{"compound": "Rb3TlTa2S2Br10", "space_group": "Pmm2", "method": "GGA-PBEsol", "remark": "doubtful: the cell and its end members may not have kept one structure", "ΔE_mix vs. I4mm Tl2TaSBr5 and I4mm Rb2TaSBr5 [meV per atom]": 1.225}